Computed values

We ran PBEsol ΔSCF on r2SCAN+rVV10 geometries on a Hf atom (bonded to O and 11 C, and to O of the surface) of intact adsorbed Hf(MeCp)2Me(OMe) on hydroxyl-covered monoclinic HfO2(-111) with OH densities of 2.3 nm⁻² (terminal) and 2.3 nm⁻² (bridging) (adsorbate coverage of 0.76 per nm²) (remark: not checked against measurements; less sure for a transition metal in a compound) and found that its core-level Hf 4f7/2 binding-energy shift (relative to Hf bonded to O and 11 C in gaseous Hf(MeCp)2Me(OMe)) is 0.18 eV.